The band of the rock of CH2 bonded to C and Rh (one mode per cell) at the reacting site after the step ZnEt2 → ZnEt* + Et* on Rh(111) (clean) (1.0 nm² supercell) was studied in r2SCAN+rVV10 (remark: such values missed their lab check in r2SCAN+rVV10; the product may have lower forms), where its harmonic wavenumber equals 608 cm-1 and its harmonic wavenumber with D in place of H equals 455 cm-1. Within r2SCAN meta-GGA, Ga on As's site next to O on As's site in zinc-blende GaAs (F-43m) (charge -1, Cs symmetry, local vibrational mode: the highest of 2 found about its light atoms) is found to have a harmonic wavenumber of 391 cm-1, a harmonic wavenumber (64-site cell, one k-point) of 391 cm-1 and a harmonic wavenumber (¹⁸O in place of ¹⁶O at the defect's O) of 371 cm-1.